Calculated properties

| Formula | Theory | Remark | Calculated energy gap excluding band tails [eV] |
|---|---|---|---|
| a-Ge32Sb20S48 (at.%) | hybrid DFT (HSE06) | a learned potential made the glass | 1.838 |
| a-Ga15Ge37Sb6S42 (at.%) | hybrid DFT (HSE06) | a learned potential made the glass | 1.802 |